Simulation summary

DFT (r2SCAN) predicts that tetragonal FeIn3 (space group P42/mnm, no. 136) (without spin polarization) has a density of 7.99 g/cm³ and a cohesive energy of 2.82 eV/atom. hybrid DFT (HSE06) predicts that monoclinic AuGdTe2 (space group C2/m, no. 12) has a calculated least direct gap of 1.13 eV.